Calculated properties

Calculations on Sr4Ge2Bi5 [P2/m] with r2SCAN+rVV10 yield an absorption cross section per unit volume of a small sphere in water from 400 to 700 nm of 16 μm²/μm³ and an absorption cross section per unit volume of a small sphere in water from 700 to 1350 nm of 10 μm²/μm³.